formula; case; theory; remark; energy of segregation from the centre of the film (negative if favourable) [eV per Sc]
polar o-phase (Pca21) Hf0.5Zr0.5O2 (100) film with 6 layers of metal ions and vacuum on both sides; c-axis polar, Hf and Zr planes alternating, (1×2) cell, no adsorbates, 2 Sc substituted for Hf and 1 O vacancy in each 51 Å² cell, dopants in the cation layer just below the surface at the face of lower vacuum level before doping; LDA on r2SCAN+rVV10 geometries; "the same calculation in r2SCAN+rVV10 missed its lab check; the doped film is only metastable; the doped film is only metastable with the dopants in the middle; includes a rearrangement of a face with the dopants in the middle"; -0.096